Simulation summary

At the DFT (PBEsol) level, a (110)-oriented slab of AgAuHf (about 8 Å thick) shows an average DOS within approximately ±0.2 eV of the Fermi level of 0.601 states/eV per atom. At the DFT (PBEsol) level, AgAu5Ge2 (Amm2) shows an average DOS within approximately ±0.4 eV of the Fermi level of 0.321 states/eV per atom and a mixing energy relative to Ag₃Ge and Au₃Ge in the P63/mmc structure of -12.38 meV per atom. According to optB86b-vdW, Cu incorporated on the Sn sublattice (Cu_Sn) in NaCl-type SnSe (1 in 16) has a calculated energy separation between the highest filled and lowest empty states of 0.000 eV. At the DFT (r2SCAN) level, Mn incorporated on the Sc sublattice (Mn_Sc) in Fe₂ScCP (Cmcm) (1 in 6) (remark: doubtful: the cells may be in different spin or electronic states, so their differences needn't come from the stated change) shows a substitutional energy of 2.8 eV. At the DFT (PBEsol) level, Ni₃Co₂ (I4/mmm) shows an average DOS within approximately ±0.2 eV of the Fermi level of 1.022 states/eV per atom, a spin polarisation of the electronic states near the Fermi level of -69.52 % and a maximum site-projected spin moment of 1.721 Bohr magnetons. According to DFT (r2SCAN), the (112̄0) rhombohedral V₂O₃ surface (7.2 Å film) (remark: doubtful) has a mean NN distance of 1.908 Å, a film thickness t from the outermost nuclear positions of 6.603 Å and a minimum distance between any two atoms of 1.805 Å. According to PET-OMAD-S+D3(BJ) (machine-learned potential), LiNa₂PSe₄ (I4̄) has a volume of 22 Å³/atom. According to r²SCAN+D3(BJ), a neutral O vacancy defect (v_O) (site 3 of 3) in Al₄CaSrO₈ (Imm2) (42-atom cell, from the pure elements) has a defect formation enthalpy ΔH_f of 6.7 eV. According to DFT (PBEsol), a neutral Ag-on-Ti antisite defect (Ag_Ti) (site 1 of 2) in AgTi₃S₆ (P3̄1c) (40-atom cell, from the pure elements) has a defect formation enthalpy ΔH_f of 5.4 eV. According to DFT (PBEsol), W substituting for Ni in 2H-BaNiO3 (P63/mmc) (1 in 6) has a calculated largest energy gap near the Fermi level of 0.552 eV and a calculated energy separation between the highest filled and lowest empty states of 0.552 eV. At the DFT (r2SCAN) level, Ge incorporated on the O sublattice (Ge_O) (site 3 of 3) in Nb₂BaO₆ (Pbam) (4.17% Ge) shows a unit-cell parameter a of 6.055 Å, a unit-cell edge length b of 10.62 Å, a unit-cell parameter c of 3.990 Å, an average distance from the dopant atom to the nearest neighboring atom of 1.961 Å and a change in average atomic volume of 2.573 %. According to DFT (PBEsol), a neutral Se vacancy defect (v_Se) (site 1 of 4) in SnCrRbSe₄ (Pm) (28-atom cell) has a total magnetic moment per cell of 10 Bohr magnetons and a maximum site-projected spin moment of 2.767 Bohr magnetons.